- low-temperature trivanadium pentoxide: r2SCAN+U density 4.69 g/cm³, energy above competing phases -12 meV/atom [measured: density = 4.73 g/cm³]
- In4GeS4 [#205]: r2SCAN net moment 0.00 μB per atom
- LaGd2CuO6 (lanthanum gadolinium copper oxide) [#2]: r2SCAN+U energy of formation -3.02 eV per atom
- GeMoO4 [#109], temperature: 300: Boltzmann equation in PET-OMat, on a structure that the potential relaxed and DFT didn't (remark: without scattering by spins) lattice thermal conductivity along b at 300 K by the Boltzmann equation in a learned potential 13.64 W/(m K), lattice thermal conductivity along c at 300 K by the Boltzmann equation in a learned potential 25.46 W/(m K)
- AgBr2 [C2/m]: PBEsol resistivity at 300 K 80.0 μΩ cm
- GeSbTe3 [#148]: r2SCAN+rVV10 energy of formation -0.11 eV per atom
- ordered Cd0.5Zn0.5Se [#115]: HSE06 energy of formation -0.80 eV per atom
- PrPd2O4 (praseodymium palladium oxide) [#88]: r2SCAN bulk modulus 159 GPa